{"compound": "Ir on free-standing pristine 1L 1H-WSe2 under +2% biaxial strain (tensile)", "system": "at its adsorption site", "method": "r2SCAN+rVV10", "remark": "this method missed its lab check", "out-of-plane distance from the center plane of the sheet [angstrom]": 2.65}
{"compound": "H_i point defect near the interface of a-HfO2 on a-In3GaZn2O8", "system": "site in a-HfO2 at 0.1 Å from interface no. 2, bound to 1 O in the +1 state and to 1 Hf plus 1 In in the -1 state", "method": "TASK", "remark": "one site in one model; shallow levels aren't counted", "thermodynamically stable charge state for all Fermi levels in the gap of amorphous In3GaZn2O8 [e]": 1}